Simulation summary

orthorhombic TaFe7C (space group Cmmm, #65), (001) surface
functional: r²SCAN
γ_surf: 2.29 J/m^2

triclinic HgReO3 (space group P-1, #2)
functional: r2SCAN+rVV10
volume per atom: 15.8 Å^3/atom

rhombohedral YSc3O6 (space group R3, #146)
functional: r²SCAN
bulk modulus B: 173 GPa

monoclinic silver(I) phosphate (Ag3PO4) (space group C2/c, #15), no spin
functional: r2SCAN+rVV10
enthalpy of formation: -1.25 eV atom⁻¹
experiment: Ag3PO4 (P-43n): formation enthalpy = -1005 kJ/mol (298 K)

double perovskite Ba2CaTeO6
functional: r2SCAN+rVV10
enthalpy of formation: -2.71 eV atom⁻¹

CoMnF6 (space group P-1)
functional: r2SCAN+U
calculated density: 3.99 g cm⁻³
decomposition energy ΔEd (compound minus competing phases): 20 meV per atom

tetragonal Co5Al4 (space group I4/mmm, #139)
functional: r²SCAN
bulk modulus B: 172 GPa

orthorhombic nickel(II) pyrovanadate (Ni2V2O7) (space group Fdd2, #43)
functional: r2SCAN+U
bulk modulus B: 83 GPa

AgFeO(SeO3) (space group P212121)
functional: r2SCAN+U+rVV10
enthalpy of formation: -1.00 eV atom⁻¹

trigonal Nb2W6Mn (space group P-3m1, #164), (01-13) surface
functional: r²SCAN
γ_surf: 3.42 J/m^2

Hf3BN5 (space group P3)
functional: r²SCAN
volume per atom: 12.6 Å^3/atom

orthorhombic BiCrGeO5 (space group P212121, #19)
functional: r2SCAN+U+rVV10
enthalpy of formation: -1.92 eV atom⁻¹